Simulation summary

wurtzite aluminum nitride (P63mc), nearest-neighbor O_N–O_N pair, charge +1, spin 1/2, about Cs symmetry, nucleus: Al with 3 N at 1.88 to 1.91 Å and 1 O at 1.98 Å, 2.96 Å from the atom with the most spin, mean of 2 alike; PBEsol on HSE06 geometries (remark: this charge is never the stable one; the isotropic part lacks core polarization); ²⁷Al Fermi contact coupling A_iso: 41.8 MHz; axial part b of the aluminum-27 hyperfine interaction (A∥ = A_iso + 2b): 6.77 MHz